Q: What does DFT (r2SCAN) give for MoRu4Ni3 (Pmm2, No. 25)?
A: The θD from elastic constants is 444.4 K.